Compound, Case, Method, Remark, BE(N 1s) relative to E_vac of the surface prior to adsorption (single-line experimental calibration) [eV], XPS chemical shift of N 1s from the substrate component [eV], Initial-state part of BE(N 1s) − BE(substrate N 1s) [eV], Core-hole screening contribution to the N 1s BE shift relative to the substrate signal [eV]
β-Si3N4(0001) with 6.0 NH2 and 6.0 NH per nm², "N atom (in F5H5HfN3W; bonded to 2 H and Hf) of the adsorbed product of the step Hf-N-H* + WF6 → Hf-N-WF5* + HF (earlier: HfCl4 binds at N-H and loses Cl as HCl, then NH3 replaces the grafted group's Cl with NH2, releasing HCl (three times)), coverage 0.67 per nm²", r2SCAN ΔSCF on r2SCAN+rVV10 geometries, "its lab check passed, but had no case like this; the product may have lower forms", 401.05, 0.63, 0.05, 0.58